Calculations on tetragonal CdNiSn2N4 (I-4) (1 + 1 superlattice) with r²SCAN yield a net magnetic moment μ of 0.3 μB/atom.